First-principles data

r²SCAN+U gives NaCaMnO$_4$ (Cmcm) a Ca quadrupolar coupling magnitude of 1.40 MHz, a maximum calcium nuclear quadrupole resonance (NQR) frequency of 0.299 MHz, a Mn-site V$_{zz}$ of 0.71 ×10²¹ V/m², an asymmetry parameter η of the Mn EFG tensor of 0.91, a Mn quadrupolar coupling magnitude of 5.70 MHz and a maximum manganese nuclear quadrupole resonance (NQR) frequency of 1.53 MHz.
r²SCAN predicts that Ti$_2$Rh$_3$Ga (P$\bar{3}$m1) has a 4p-projected electron count per Ga site in the occupied bands of 2.4 and a gallium 4p band centre (filled states only, Fermi level at zero) of -4.20 eV.
HSE06 gives PtSnGe (F$\bar{4}$3m) a calculated band gap E$_g$ of 0.00 eV.
r²SCAN gives the 193Ir Mössbauer spectrum of Fr$_2$RbIrF$_6$ (Fm$\bar{3}$m) a chemical isomer shift of Ir relative to iridium metal of -3.07 mm/s and an electric quadrupole splitting at the iridium nucleus of 0.00 mm/s.
r²SCAN predicts that Ta$_3$B$_4$ (Immm) has an imaginary part of the interband dielectric function at 0.5 eV of 57, an imaginary part of the interband dielectric function at 0.75 eV of 41, an imaginary part of the interband dielectric function at 1 eV of 34, an imaginary part of the interband dielectric function at 1.25 eV of 26, an imaginary part of the interband dielectric function at 1.5 eV of 22 and an imaginary part of the interband dielectric function at 2 eV of 18.
r²SCAN+U predicts that V$_2$OF$_5$ (P1) has a VB1–VB2 splitting in the spin channel of the VBM of 0.01 eV.
r²SCAN predicts that MnCuP (Pnma) has a formation energy per atom of -0.38 eV per atom.
r²SCAN gives Y$_4$SiSe$_3$ (Pm$\bar{3}$m) an imaginary part of the interband dielectric function at 3 eV of 6.5 and an imaginary part of the interband dielectric function at 5 eV of 6.9.
r²SCAN gives Ba$_3$Np$_2$N$_6$ (I4/mmm) a 2p-projected electron count per N site in the occupied bands of 3.9 and a nitrogen 2p band centre (filled states only, Fermi level at zero) of -1.89 eV.
r²SCAN predicts that La$_2$SeSF$_2$ (P4mm) has a m$_n$* parallel to the (001) plane of 0.38 m_e and an electron m* (∥ c) of 1.1 m_e.
r²SCAN predicts that Sc$_4$ZrCo (P4/mmm) has an ω$_p$ of 3.13 eV, a r.m.s. Fermi speed of 2.89 ×10⁵ m/s, a product of resistivity and mean free path of 15.4 ×10⁻¹⁶ Ω m², a smallest principal plasma frequency of 2.43 eV, a maximum plasma frequency of 3.43 eV and a ρ × λ (best axis) of 13.3 ×10⁻¹⁶ Ω m².
HSE06 predicts that Na$_4$AgAt$_5$ (R$\bar{3}$m) has a calculated smallest valence-to-conduction band separation at the same k-point of 2.58 eV, a calculated SOC-corrected band gap of 1.69 eV and a calculated direct gap E$_g$,dir with spin-orbit coupling included of 1.69 eV.
r²SCAN predicts that La3IrGa3Ge2 (P-62m) has an electronic density of states N(E$_F$) with SO coupling of 0.29 per eV per atom.
r²SCAN gives SrNi2P4 (Fddd) a Ni quadrupolar coupling magnitude of 7.16 MHz, a maximum nickel nuclear quadrupole resonance (NQR) frequency of 3.67 MHz, a P-site V$_{zz}$ of 7.25 ×10²¹ V/m² and an asymmetry parameter η of the P EFG tensor of 0.93.
r²SCAN predicts that Ti$_4$V$_2$In$_3$N$_3$ (C2/c) has a D(E$_F$) of 0.51 per eV per atom.
r²SCAN+rVV10 shifted to the HSE06 gap gives KPCl$_6$ (F$\bar{4}$3m) a static refractive index n(0) of 1.76, an ε$_∞$ of 3.08, an index of refraction n for 589 nm light of 1.79, a direct optical absorption onset E$_{onset}$ at 1 μm⁻¹ of 3.39 eV, a calculated blueshift of the absorption onset from the bandgap of 0.98 eV and a direct optical absorption onset E$_{onset}$ at 10 μm⁻¹ of 4.28 eV.